First-principles data

Calculations on wurtzite cadmium(II) telluride with r²SCAN+rVV10 yield a ΔHf of -0.51 eV per atom. Measurements on CdTe (F-43m) find a formation enthalpy of -24.3 kcal/mol (298 K).

Calculations on the (211) Fe₄Ni₅ surface [I4/mmm, #139] with r²SCAN yield a surface energy per unit area of 2.48 J m⁻².

Calculations on MgTi3N [Pm-3m] with r²SCAN yield a ΔHf of -0.78 eV per atom.

Calculations on La3Ni4Ga4 [I-43m] with r²SCAN yield a cell volume per atom of 18.9 Å3/atom.